Computed values

- NiLaF₇ (P2₁), element: F, temperature: 800, vacancies: 0: PET-MAD, by classical dynamics (remark: an upper limit) log10 of the F tracer diffusivity D* (or its upper limit) from 800 K MD simulations of the pristine crystal with a universal ML force field -7.47 cm²/s, decimal logarithm of the perfect-crystal fluorine-ion conductivity at 800 K (universal-potential molecular dynamics, estimate or upper limit) -2.37 S/cm
- SrMnO3 (Pm-3m): r²SCAN+U mass density 5.78 g cm⁻³, energy relative to competing phases 40 meV per atom
- BiTlCl₆ (C2): DD-RSH-CAM with spin-orbit coupling calculated Eg^dir − Eg (DD-RSH-CAM) 0.31 eV
- Ti₂La₂Ge₂H₃ (I4/mmm): r²SCAN+rVV10 largest atomic magnetic moment 0.50 Bohr magnetons, magnetic polarization J 0.00 T, magnitude of the spin polarisation of the Fermi-level density of states 0.0 %, energy of the lowest non-ferromagnetic order relative to the ferromagnetic state -2 meV per magnetic atom